Calculated properties

Within vdW-DF-cx, Au4PbSnP4 (gold lead tin phosphide) [#38] (external pressure of 4 GPa) is found to have a N(EF) of 0.344 states/eV per atom.